Formula, Space group, Case, Theory, Remark, Computed electronic band gap [eV], lab value
Hg1 K1 Se1, -, "(001)-oriented slab, thickness ≈ 7 Å, indices referred to the ordered cell", HSE06@PBE, -, 1.51, -
Ag1 Pt1 Y1, -, "(010)-oriented slab, about 14 Å thick, orientation given in the ordered crystal's axes, with lutetium in place of the outermost yttrium", PBEsol+U, -, 0.00, -
Ga1 P1 Rb1, C2/m, "(010) slab, 4.0 Å thick layer", HSE06, -, 1.13, -
Se6 Ti1 V2, C2/m, -, LDA, -, 0.00, -
Pd2 Si2 Y1, -, "(100)-oriented slab, thickness ≈ 8 Å, Ni substituted for the outermost Pd", HSEsol, -, 0.00, -
Nb1 Pt5 V4, P4/mmm, "(101) slab, 10.7 Å thick layer", HISS, -, 0.00, -
Ge2 O9 Pb1 Si2, Ama2, -, r²SCAN0, -, 5.73, -
Sr1 Zn3, Pmmn, -, HISS, -, 0.00, -
Mo1 O6 Ta1 V1, P-421m, "(100) slab, 7.1 Å thick layer", PBEsol, -, 0.00, -
CaPb2Te3, Immm, "(010) surface, 6.4 Å film", HSE12, -, 2.13, -
PtPd4Cu4, I4/mmm, "(100) surface, 8.0 Å film", LDA, -, 0.00, -
Mn1 Sn2 Y6, -, "(10-10)-oriented slab, thickness ≈ 14 Å, indices referred to the ordered cell", HSE12, -, 0.00, -
Cu1 Sc1 Sr1 Te3, P21/m, -, r2SCAN, -, 0.40, -
CoV, Pm-3m, "(110) surface, 6.1 Å film", PBEsol, -, 0.00, -
Cl1 Mn1 S2 Sb1, Pnma, "(010) slab, 7.5 Å thick layer", HSE06, not the ground state, 2.64, -
MgLaZn, P-62m, "(10-10) surface, 19.1 Å film", HSE06, -, 0.00, -
Cd1 Hg2 Te3, F222, "(110) slab, 9.0 Å thick layer", v2-sregTM, -, 0.00, -
VW8Mo4, R-3m, "(10-11) surface, 11.4 Å film", HSE06, -, 0.00, -
Fe1 Pt5 Zn4, P4/mmm, "(101) slab, 11.1 Å thick layer", HSE12, -, 0.00, -
Fe1 Ta1 Zr2, P4mm, -, HSE06, -, 0.00, -
ordered Sn0.5Ge0.5C4, Cm, -, HSE06, -, 0.82, -
As1 In3 Sb2, C2/m, -, HSE06, -, 0.00, -
VWC2, P4/mmm, -, rMS-RPBEl, -, 0.00, -
Au1 Zn1, P213, -, vdW-DF3-opt1, -, 0.00, "Au1 Zn1 (CsCl type, Pm-3m): band gap = 0 eV (a metal, no gap)"